First-principles data

surface reaction Zr(CH$_3$)Br$_3$* → ZrBr$_3$* + CH$_3$* over Al-terminated D0_23-ZrAl$_3$(110) by rev-vdW-DF2 (remark: the saddle has no imaginary mode on a rigid slab) => Zr-C bond length in the transition state (breaking bond) 4.00 Å, net adsorbate charge at the transition state from Bader analysis -1.34 e, zero-point energy correction to the forward activation energy -0.04 eV